Task: estimate the r2SCAN meta-GGA result for substitutional Pt on the Ni site in amorphous Ni$_{60}$Nb$_{40}$ (site-averaged) (remark: this method missed its lab check; a learned potential made the glass; only 2 sites gave a value; sites were chosen for an easy hop of the host's atom).
Answer: vacancy-assisted diffusion activation energy measured from the Ni self-diffusion value (difference of migration barriers, less the binding to the vacancy) -0.17 eV